1. Rb2Li2Zn2TeS3 [C2]: PBEsol (remark: doubtful: it relaxed to a cell whose proportions differ from the given one's by over 8%) E_form -1.1 eV atom⁻¹
2. tetragonal In3Pt12Mn [#123], substitutional aluminum impurity at the indium site (AlIn) (site 1 of 2), sublattice concentration 1/6: PBEsol density of states within about 0.4 eV of the Fermi energy 0.693 states/eV per atom, near-E_F spin polarization 15.04 %, net μ_spin per cell 7.651 Bohr magnetons, maximum spin magnetic moment on a single atom 3.668 Bohr magnetons